GaₓB₁₋ₓP (x = 0.933) (space group P6₃mc), random solid solution; r2SCAN; formation energy from the elements: -0.5 eV atom⁻¹
AgCuGa2Se4 (space group I-4), Se vacancy; HSE06; transition level (2+/0) above E_v: 0.37 eV; transition level (2+/0) below E_c: 0.94 eV; acceptor level (0/-) above E_v: 1.27 eV; acceptor level (0/-) below E_c: 0.04 eV
CaIn₂O₄ (space group Fd-3m), O self-interstitial; r2SCAN with HSE06 band edges; no. of unpaired e⁻ (charge +2): 2; no. of unpaired e⁻ (charge +1): 1; no. of unpaired e⁻ (charge 0): 0.00; no. of unpaired e⁻ (charge -1): 1; no. of unpaired e⁻ (charge -2): 0.00
Zr₃Pd₂PtIn₃ (space group P-62m), (11-21) facet, outermost layer 2 Pd, subsurface 2 Zr; r2SCAN; vacuum work function: 4.0 eV